First-principles data

Calculations on the V-Fe-Ni compound V₅Fe₆Ni (space group Immm) with r²SCAN yield a C44 of 105 GPa, a C55 of 65.7 GPa and a C66 of 109 GPa. Calculations on HfSe (hafnium selenide) (space group P6₃/mmc) with r²SCAN yield an imaginary part of the dielectric constant due to interband transitions at 0.5 eV of 37, an imaginary part of the dielectric constant due to interband transitions at 0.75 eV of 36, an imaginary part of the dielectric constant due to interband transitions at 1 eV of 33, an imaginary part of the dielectric constant due to interband transitions at 1.25 eV of 26, an imaginary part of the dielectric constant due to interband transitions at 1.5 eV of 22 and an imaginary part of the dielectric constant due to interband transitions at 2 eV of 17. With r2SCAN+rVV10, we obtain for UBrCl4 (space group P-1) a first-neighbor distance r(U–Cl) of 2.47 angstrom and a first-neighbor distance r(U–Br) of 2.61 angstrom. Calculations on UPuN₂ (uranium plutonium nitride) (space group R-3m) with r²SCAN yield a uranium 6d density of states at the Fermi energy per eV per uranium atom of 0.20, a uranium 5f density of states at the Fermi energy per eV per uranium atom of 2.16, a plutonium 6d density of states at the Fermi energy per eV per plutonium atom of 0.31, a plutonium 5f density of states at the Fermi energy per eV per plutonium atom of 1.54 and a nitrogen 2p density of states at the Fermi energy per eV per nitrogen atom of 0.026. Calculations on SmPtF₇ (samarium platinum fluoride) (space group P2₁/c) with r²SCAN yield an electron effective mass for density of states calculations of 9.0 mₑ, a Nc at 300 K of 6.8e+20 cm⁻³, an energy difference between the first and second conduction bands of 0.00 eV, an effective hole mass of 8.4 mₑ, a valence-band density-of-states effective mass of 15 mₑ and an effective DOS Nv (T = 300 K) of 1.4e+21 cm⁻³. Calculations on Ca₃Ti₂O₇ (calcium titanium oxide) (space group Cmcm) with r²SCAN yield an average Bader volume of Ca of 11.8 Å^3, an average Bader volume of Ti of 6.6 Å^3 and an average Bader volume of O of 13.4 Å^3. Calculations on TlHoCoCl₆ (thallium holmium cobalt chloride) (space group P312) with HSE (remark: 4f levels left out) yield a calculated minimum direct energy gap of 3.84 eV and a calculated fundamental gap including spin–orbit effects of 3.86 eV. Calculations on the Nb-Mo-Cu compound Nb₅Mo₄Cu (space group P4/mmm) with r²SCAN yield an EFG Vzz (Cu) of -0.69 ×10²¹ V/m², a ηQ(Cu) of 0.00, a magnitude of the Cu quadrupole coupling constant of 3.69 MHz and a highest nuclear quadrupole resonance frequency of copper of 1.84 MHz.